Compound & Symmetry & Case & Functional & Remark & Result \\
\hline
ordered CaSn$_{0.5}$Si$_{0.5}$P$_{2}$ & I-4 & - & PET-OMAD-S (machine-learned potential) & - & C11 127.2 GPa; C12 53.31 GPa; C13 37.88 GPa; C33 33.34 GPa; C44 16.50 GPa \\
LuPt2Al & Fm-3m & on the lattice of ScPt2Al & PET-OMAD-S (machine-learned potential) & - & C11 205.7 GPa; C12 213.6 GPa; C44 3.54 GPa \\
Cu4 N1 & Pm-3m & fixed Co$_{4}$N cell & PBEsol & doubtful: two programs disagree under PBEsol & C11 478.3 GPa \\
NaScSe2 & P3m1 & on the lattice of CuScSe2 & PET-OMat-S (machine-learned potential) & - & C11 118.5 GPa; C12 71.67 GPa; C13 87.90 GPa; C33 127.2 GPa; C44 -45.32 GPa \\